When the reaction Ru(chd)(CO)3 → C9H7O3Ru* + H* (by C-H scission; Ru(chd)(CO)3 = tricarbonyl(1,3-cyclohexadiene)ruthenium) at a full inhibitor layer of bis(dimethylamino)dimethylsilane (bound by SiMe2(NMe2)2 → SiC6H17N2* + ½ H2; 1.9 per nm²) on Ru(0001) (clean surface) (1.57 nm² cell, gas at 10 Pa) is calculated with transition-state theory on optB88-vdW//r²SCAN+rVV10 (remark: not checked against measurements; an unconfirmed saddle; no path to this product was searched; the inhibitors move aside, over an unknown barrier; with estimated vibrations), the log10 of the net rate per site in s⁻¹ at 150 °C, for this reaction in the absence of competing ones is -9.5, the log10 of the net rate per site in s⁻¹ at 250 °C, for this reaction in the absence of competing ones is -8.5 and the log10 of the net rate per site in s⁻¹ at 350 °C, for this reaction in the absence of competing ones is -7.7.